{"compound": "Ba2SO5", "space_group": "C2/m", "method": "DFT-PBE", "average distance between Ba and its 3 nearest neighbours [Å]": 2.579}